With MACE-MPA-0 (machine-learned potential), we obtain for Ca4Al3GaAs4O4 [P1] a volume of 19.9 Å³/atom.

With PET-OMat-S (machine-learned potential), we obtain for Mo2PtCu [Pmm2] a shear modulus (Hill average) of 66.38 GPa, a Young's modulus (Hill average) of 181.8 GPa, a Poisson's ratio (Hill average) of 0.369, a longitudinal speed of sound in a polycrystal of 5.015 km/s, a transverse speed of sound in a polycrystal of 2.283 km/s and an elastic Debye temperature of 312.9 K.

With r²SCAN+D3(BJ)-ATM, we obtain for TiMo2Zr6N3 [C2/m] an energy of formation of -0.87 eV/atom.

Calculations on CsRb2K2H5 [C2/m] with GGA-PBEsol (remark: doubtful) yield a mean electron mass of 0.51 m_e.

Calculations on ScAlCO [P63mc] with evGW0@r²SCAN yield a calculated band gap of 2.71 eV.

Calculations on CoIrGe2 [Pmn21] with HSE (remark: doubtful: it relaxed to a cell whose proportions differ from the given one's by over 8%; without LO-TO splitting) yield a top optical phonon of 319 cm-1.

Calculations on Sr4CdS5 [I4/mmm] with WC yield an energy of formation of -1.99 eV/atom.

Calculations on Ti2WCu [Fm-3m] with EAM (force field) yield a shear modulus (Hill average) of 51.23 GPa, a Young's modulus (Hill average) of 138.1 GPa, an elastic constant C11 of 184.5 GPa, an elastic constant C12 of 134.9 GPa, an elastic constant C44 of 82.84 GPa and a Poisson's ratio (Hill average) of 0.348.

With OFR2, we obtain for Lu2AuO2 [I4/mmm] a volume of 16.2 Å³/atom.

Calculations on MnAs2 [Pnnm] with GGA-PBEsol yield a density of states within about 0.2 eV of the Fermi level of 0.379 states/eV per atom, a spin polarisation near the Fermi level of -96.53 % and a largest spin moment on one atom of 1.048 μB.

Calculations on Sr6SiGeO2 [Imm2] (external pressure of 0.5 GPa) with revPBE0 yield a calculated smallest direct gap of 1.278 eV.

With SevenNet-0 (machine-learned potential), we obtain for MnIrCu2 [I4/mmm] an elastic constant C44 of 62.91 GPa and a Poisson's ratio (Hill average) of 0.353.

Calculations on Lu2Si2O7 [C2/m] with GGA-PBEsol (remark: without LO-TO splitting) yield a top optical phonon of 1080 cm-1.

Calculations on Al5P3O3 [Pmm2] with GGA-PBEsol yield a transverse speed of sound in a polycrystal of 3.896 km/s and an elastic Debye temperature of 496.5 K.

Calculations on Sr2SnPbSi [Pm] with r²SCAN yield a mean distance from the Pb site to its 2 nearest neighbours of 2.700 Å.

With GGA-PBEsol, we obtain for Ga7As4Sb3 [R3m] a lowest optical phonon at the zone centre (negative if imaginary) of 28.96 cm⁻¹.

With GGA-PBEsol, we obtain for half-Heusler HfNiPb an energy of formation of -0.37 eV/atom.

With PET-MAD-S 1.6 (machine-learned potential), we obtain for B2NAs [P-4m2] (external pressure of 2.5 GPa) a volume of 9.5 Å³/atom.

With PET-OMat-S (machine-learned potential), we obtain for MgCdSe2 [P-4m2] an energy of formation of -0.94 eV/atom.

With HSE, we obtain for Cu7Si [Fm-3m] (+0.5% uniaxial strain along [110]) (remark: without LO-TO splitting) a top optical phonon of 269 cm-1.

With r²SCAN, we obtain for CdLaLuSiO6 [R3] a volume of 11.9 Å³/atom.

Calculations on Ir7Rh2 [P-31m] with MACE-MPA-0 (machine-learned potential) yield a bulk modulus of 408 GPa.

With r²SCAN, we obtain for Lu5Co4Cu [P4/mmm] a density of states within about 0.2 eV of the Fermi level of 0.473 states/eV per atom, a spin polarisation near the Fermi level of 7.37 % and a largest spin moment on one atom of 1.233 μB.

Calculations on Ga3TeSe2 [Cm] (-1% biaxial strain parallel to (001)) with PET-OMAD-S+D3(BJ) (machine-learned potential) (remark: without LO-TO splitting) yield a top optical phonon of 302 cm-1.

Calculations on ZrTa2Ga4 [I4/mmm] with HSE yield a density of states within about 0.2 eV of the Fermi level of 0.164 states/eV per atom.

Calculations on GaAl2BSb4 [Pmm2] with GGA-PBEsol (remark: doubtful: the gap is so narrow that the bands may be crossed or inverted) yield a calculated band gap of 0.03 eV.

With SevenNet-0 (machine-learned potential), we obtain for In3GaP3As [Amm2] (+1% biaxial strain parallel to (001)) a lowest optical phonon at the zone centre (negative if imaginary) of 60.02 cm⁻¹.

With GGA-PBEsol, we obtain for MgZn2S3 [P3m1] (in the unit cell of MgCd2S3) a calculated smallest direct gap of 1.636 eV.

With PET-OMat-S+D3(BJ) (machine-learned potential), we obtain for PtSe2Cl6 [P-1] an energy of formation of -0.59 eV/atom.

Calculations on K3In2Br5 [I4/mmm] with PET-OMat-S (machine-learned potential) yield an elastic constant C44 of 4.47 GPa, a Poisson's ratio (Hill average) of 0.298, a longitudinal speed of sound in a polycrystal of 2.718 km/s, a transverse speed of sound in a polycrystal of 1.458 km/s and an elastic Debye temperature of 144.7 K.

With vdW-DF-C09, we obtain for Mg4Pd3In [P4/mmm] a volume of 17.1 Å³/atom.

With r²SCAN, we obtain for RbMgTlF4 [I4mm] a lattice constant a of 4.031 Å, a lattice constant c of 14.04 Å, a density of 5.678 g/cm³, a mean distance to the nearest neighbour of 2.238 Å, a shortest distance from Tl to its first shell of neighbours of 2.851 Å and a longest distance from Tl to its first shell of neighbours of 3.008 Å.